rutile phase of TiO<sub>2</sub>, I-4 phase under (001) epitaxial strain to match MoO<sub>2</sub>
functional: r²SCAN+rVV10
remark: not checked against measurements
proportion of the valence band edge derived from oxygen states: 0.94
proportion of the valence band edge derived from titanium states: 0.06
Ti weight at the conduction band minimum (CBM): 0.94
O weight at the conduction band minimum (CBM): 0.06

perovskite SrSnO3, (001) film at +2% biaxial strain, space group Pnma
functional: r²SCAN+rVV10
remark: not checked against measurements
proportion of the valence band edge derived from oxygen states: 0.95
O weight at the conduction band minimum (CBM): 0.50
Sn weight at the conduction band minimum (CBM): 0.45

MgO (rock salt), R-3m phase under (111) epitaxial strain to match TiN
functional: r²SCAN+rVV10
remark: not checked against measurements; functionals give different space groups
proportion of the valence band edge derived from oxygen states: 0.98
O weight at the conduction band minimum (CBM): 0.51
Mg weight at the conduction band minimum (CBM): 0.49

periodic stack of TiO<sub>2</sub> and HfO<sub>2</sub> (100) layers sharing one rutile lattice, 1 and 1 cation planes in turn, stress-free, space group Cmm2
functional: r²SCAN+rVV10
remark: not checked against measurements
proportion of the valence band edge derived from oxygen states: 0.99
Ti weight at the conduction band minimum (CBM): 0.81
Hf weight at the conduction band minimum (CBM): 0.11
O weight at the conduction band minimum (CBM): 0.08

SrTiO<sub>3</sub> crystallized in a perovskite lattice, (110) film clamped to the lattice of CaRuO3, space group Imm2
functional: r²SCAN+rVV10
remark: not checked against measurements
proportion of the valence band edge derived from oxygen states: 0.97
Ti weight at the conduction band minimum (CBM): 0.93

Ruddlesden-Popper phase Sr<sub>3</sub>Ti<sub>2</sub>O<sub>7</sub> with 2 Zr substituted for Ti in a cell of 2 formula units, space group P21/m, lowest-energy configuration sampled, fully relaxed at zero pressure
functional: r²SCAN+rVV10
remark: not checked against measurements; its symmetry isn't settled
proportion of the valence band edge derived from oxygen states: 0.96
Ti weight at the conduction band minimum (CBM): 0.72
Zr weight at the conduction band minimum (CBM): 0.19
Sr weight at the conduction band minimum (CBM): 0.05

Y-substituted anatase TiO<sub>2</sub> with 2 Y on the Ti sublattice and 1 vacancy on the O sublattice per 12 f.u., lowest in energy of the arrangements tried, cell shape and volume relaxed, space group P1
functional: r²SCAN+rVV10
remark: not checked against measurements
proportion of the valence band edge derived from oxygen states: 0.94
Ti weight at the conduction band minimum (CBM): 0.92
O weight at the conduction band minimum (CBM): 0.07

perovskite-phase SrTiO<sub>3</sub> with La occupying 1 of the Sr sites and Al occupying 1 of the Ti sites in 4 formula units, (111) film, biaxial strain ε = -2%, minimum-energy configuration among those sampled, P1
functional: r²SCAN+rVV10
remark: not checked against measurements; for one orientation of the dopants
proportion of the valence band edge derived from oxygen states: 0.97
Ti weight at the conduction band minimum (CBM): 0.95

perovskite SrTiO3 with 1 Sc for Ti and 1 Nb for Ti in 4 formula units, lowest arrangement found, stress-free, space group P1
functional: r²SCAN+rVV10
remark: not checked against measurements
proportion of the valence band edge derived from oxygen states: 0.97
Ti weight at the conduction band minimum (CBM): 0.92
O weight at the conduction band minimum (CBM): 0.06

rutile TiO2 with 1 Si for Ti in 8 formula units, (110) film at 0% biaxial strain, space group C2/m
functional: r²SCAN+rVV10
remark: not checked against measurements; for one orientation of the dopants
proportion of the valence band edge derived from oxygen states: 0.98
Ti weight at the conduction band minimum (CBM): 0.92
O weight at the conduction band minimum (CBM): 0.07

Ruddlesden-Popper phase Sr<sub>3</sub>Ti<sub>2</sub>O<sub>7</sub>, (001)-oriented film under -1% biaxial strain, space group I4/mmm
functional: r²SCAN+rVV10
remark: not checked against measurements
proportion of the valence band edge derived from oxygen states: 0.98
Ti weight at the conduction band minimum (CBM): 0.94

8-formula-unit anatase TiO<sub>2</sub> supercell with 1 Sn substituted for Ti, P2 film in (001) orientation, strained +2% along both in-plane directions
functional: r²SCAN+rVV10
remark: not checked against measurements
proportion of the valence band edge derived from oxygen states: 0.97
Ti weight at the conduction band minimum (CBM): 0.98

Ti-site co-substituted CaTiO<sub>3</sub> perovskite (1 Sc + 1 Nb, 8-f.u. cell), lowest in energy of the arrangements tried, cell shape and volume relaxed, space group P1
functional: r²SCAN+rVV10
remark: not checked against measurements
proportion of the valence band edge derived from oxygen states: 0.95
Ti weight at the conduction band minimum (CBM): 0.77
Nb weight at the conduction band minimum (CBM): 0.18

MgO (rock salt), (111)-oriented film under -1% biaxial strain, space group R-3m
functional: r²SCAN+rVV10
remark: not checked against measurements
proportion of the valence band edge derived from oxygen states: 0.98
O weight at the conduction band minimum (CBM): 0.51
Mg weight at the conduction band minimum (CBM): 0.49

rutile TiO2 with 1 Mg for Ti and 1 O vacancy in 8 formula units, lowest arrangement found, (110) film clamped to the lattice of RuO2, space group P1
functional: r²SCAN+rVV10
remark: not checked against measurements; for one orientation of the dopants
proportion of the valence band edge derived from oxygen states: 0.99
Ti weight at the conduction band minimum (CBM): 0.92
O weight at the conduction band minimum (CBM): 0.08

CaTiO<sub>3</sub> crystallized in a perovskite lattice, P21/m phase under (001) epitaxial strain to match SrVO<sub>3</sub>
functional: r²SCAN+rVV10
remark: not checked against measurements
proportion of the valence band edge derived from oxygen states: 0.96
Ti weight at the conduction band minimum (CBM): 0.95

perovskite CaZrO3, stress-free, space group Pnma
functional: r²SCAN+rVV10
remark: not checked against measurements
proportion of the valence band edge derived from oxygen states: 0.96
Zr weight at the conduction band minimum (CBM): 0.86
O weight at the conduction band minimum (CBM): 0.08
Ca weight at the conduction band minimum (CBM): 0.06

rutile TiO<sub>2</sub> supercell (8 formula units) containing 1 oxygen vacancy and 2 Sc substituting for Ti, lowest-energy ordering found, stress-free Imm2 structure
functional: r²SCAN+rVV10
remark: not checked against measurements
proportion of the valence band edge derived from oxygen states: 0.99
Ti weight at the conduction band minimum (CBM): 0.90
O weight at the conduction band minimum (CBM): 0.08

Sr-site-substituted SrHfO<sub>3</sub> in the perovskite structure (2 Ba per 8 f.u.), SQS, no configurational averaging, zero stress, space group: P21/m
functional: r²SCAN+rVV10
remark: not checked against measurements
proportion of the valence band edge derived from oxygen states: 0.96
Hf weight at the conduction band minimum (CBM): 0.84
Sr weight at the conduction band minimum (CBM): 0.08
O weight at the conduction band minimum (CBM): 0.06

rutile cell of 8 TiO<sub>2</sub> formula units in which germanium replaces 1 of the titanium atoms, (101)-oriented film, in-plane lattice parameters fixed to those of MoO<sub>2</sub>, space group P1
functional: r²SCAN+rVV10
remark: not checked against measurements
proportion of the valence band edge derived from oxygen states: 0.95
proportion of the valence band edge derived from titanium states: 0.05
Ti weight at the conduction band minimum (CBM): 0.93
O weight at the conduction band minimum (CBM): 0.05

perovskite SrTiO3 with 6 La for Sr and 6 Al for Ti in 8 formula units, one quasi-random cell, stress-free, space group Ama2
functional: r²SCAN+rVV10
remark: not checked against measurements
proportion of the valence band edge derived from oxygen states: 0.96
Ti weight at the conduction band minimum (CBM): 0.83
O weight at the conduction band minimum (CBM): 0.13

rutile phase of TiO<sub>2</sub>, (111) film strained 50% of the way to the lattice of SnO2, space group Cc
functional: r²SCAN+rVV10
remark: not checked against measurements
proportion of the valence band edge derived from oxygen states: 0.96
Ti weight at the conduction band minimum (CBM): 0.94
O weight at the conduction band minimum (CBM): 0.06

rutile TiO<sub>2</sub> supercell (8 formula units) containing 1 oxygen vacancy and 2 Al substituting for Ti, (100) film, biaxial strain ε = 0%, minimum-energy configuration among those sampled, Cm space group
functional: r²SCAN+rVV10
remark: not checked against measurements
proportion of the valence band edge derived from oxygen states: 0.98
Ti weight at the conduction band minimum (CBM): 0.89
O weight at the conduction band minimum (CBM): 0.09

Hf-site co-substituted SrHfO<sub>3</sub> perovskite (1 Ga + 1 Ta, 8-f.u. cell), space group P-1, lowest-energy configuration sampled, fully relaxed at zero pressure
functional: r²SCAN+rVV10
remark: not checked against measurements
proportion of the valence band edge derived from oxygen states: 0.96
Ta weight at the conduction band minimum (CBM): 0.50
Hf weight at the conduction band minimum (CBM): 0.35
O weight at the conduction band minimum (CBM): 0.10